crystal, case, theory, remark, "integrated IR absorption intensity per cell, polarised along the surface normal [km/mol]"
hydroxylated (101) face of α-cristobalite SiO2 with 4.9 OH nm⁻² present as single silanols, "band of the Mo-O stretch of O bonded to Mo (one mode per cell) at the reacting site before the step O-MoOCl3* + H2O → O-MoOCl2(OH)* + HCl (earlier: MoOCl4 binds at O-H and loses Cl as HCl), slab model with a cell area of 1.6 nm²", r²SCAN+rVV10, not checked against measurements, 11